Calculated properties

With HSE06 on r2SCAN geometries, we obtain for an H atom (of a hydroxyl; nearest O at 0.982 and 1.81 Å; its O has Ga at 1.91 Å (which has 5 O), In at 2.27 Å (6 O), In at 2.57 Å (6 O)) at interstitial H (charge +1; as a hydroxyl; nearest metals Ga at 2.4 Å, In at 2.5 Å, In at 2.7 Å, In at 2.9 Å and In at 3.0 Å) in non-crystalline InGaZnO4 (remark: such values missed their lab check, which had only other elements; a learned potential made the glass) a ²H QCC (C_Q) of 0.243 MHz and a η (EFG) of 0.08.